First-principles data

DFT-r2SCAN predicts that tetragonal Au4Sr5Ge (101) (P4/mmm, no. 123) (11.0 Å film) has a surface energy of 0.78 J/m².
DFT-r2SCAN predicts that monoclinic ZnLiNaSe2 (010) (C2/m, no. 12) (4.0 Å film) has an electron affinity of 2.39 eV.